formula  space group  case  theory  result
YSc$_{4}$GaN$_{6}$  P2/m  -  PBEsol  cell volume per atom 11.5 Å³ per atom
LaCe$_{2}$In$_{2}$  Imm2  +1.6% uniaxial strain along [100]  r²SCAN  net magnetization 0.39 μ_B/atom